DFT results

Within r2SCAN+rVV10, a 2D form of PdTa2Te6 (space group C2/m) (2 monolayers) is found to have a work function of 4.85 eV.